Calculations on Rh(111) with adsorbed H<sub>2</sub>O<sub>2</sub> and no other surface species or termination layer (coverage 1.01 per nm², intact) with r²SCAN+rVV10 (remark: at best metastable, as a reacted form is lower in r2SCAN+rVV10) yield a shortest interfacial O-Rh bond, adsorbate O to substrate Rh of 2.19 Å, a maximum adsorption-induced O–H bond length change of 0.022 Å and a largest change in O-O bond length on adsorption of 0.014 Å.